First-principles data

1. Si: the Si(001) surface with 2 P and 4 H added, structure 24c4f8: PBEsol relative energy (starting structure = 0) -0.42 eV